Simulation summary

[RPBE//rev-vdW-DF2] *CH3CH2CH → *CH3CH2C + *H on the Co/Si-terminated CoSi(100) facet: energy barrier for the surface reaction from the adsorbed initial state = 0.84 eV
[r2SCAN+rVV10] AlN:Dy (16.7 cat%), layered hexagonal structure with the layers fixed flat, fully relaxed, single Al40Dy8N48 SQS: volume per cation site = 21.94 Å3, c-to-a ratio = 1.293
[r2SCAN-D4//ωB97X-D3(BJ)] gaseous RuI(CO)4, name: tetracarbonyliodoruthenium (remark: not checked against measurements): vertical ionization energy = 7.73 eV, adiabatic IP = 7.61 eV, AEA = 2.89 eV
[HSE06 on r2SCAN geometries] amorphous indium gallium zinc oxide with an atomic ratio of In:Ga:Zn = 3:1:2, Zn atom (bonded to 4 O at 1.94 to 2.01 Å), quenched structure 2, no defects (remark: such values missed their lab check; a learned potential made the glass): electric quadrupole interaction constant C_Q(⁶⁷Zn) = 14.1 MHz